First-principles data

Task: estimate the HSE result for oxygen vacancy in TaN(001)/a-SiO2/TaN(001) stack (+4.0 O/nm²) (mixed Si/Ta site (1 Si, 1 Ta), 2.2 Å from the electrode's outermost plane at interface 1, 8.0×10¹³ cm⁻²) (remark: one site in one model; in the electrode's N vacancy, the O ends in a void beside the site; not checked against measurements).
Answer: ΔE(O at this site → O interstitial inside the metal electrode), negative if downhill 5.33 eV and scavenging energy for moving this site's O into an existing N vacancy in the electrode (negative = favourable) 5.01 eV